First-principles data

Compound  Symmetry  Method  Result
monoclinic Hf₄PSe₅  C2/m  r²SCAN  N(EF) including spin-orbit coupling 0.29 per eV per atom
hexagonal Ba₂Au₆Si₃  P-62m  r²SCAN  N(EF) including spin-orbit coupling 0.42 per eV per atom
AgPd4Te8  F-43m  r2SCAN+rVV10  N(EF) including spin-orbit coupling 0.56 per eV per atom
tetragonal Ba₂AgAu₃Sn₄  P-4m2  r²SCAN  N(EF) including spin-orbit coupling 0.41 per eV per atom
orthorhombic Cs₂Li₂VTe₄  C222  r2SCAN+rVV10  N(EF) including spin-orbit coupling 0.18 per eV per atom
rhombohedral CaRhIr₂Al₄  R-3m  r²SCAN  N(EF) including spin-orbit coupling 0.13 per eV per atom; atomization energy per atom with SOC 5.18 eV/atom
rhombohedral La₃Pd₂Au  R-3c  r²SCAN  N(EF) including spin-orbit coupling 0.91 per eV per atom
hexagonal La₃Ni₂IrZn₃  P-62m  r²SCAN  N(EF) including spin-orbit coupling 0.57 per eV per atom; atomization energy per atom with SOC 3.92 eV/atom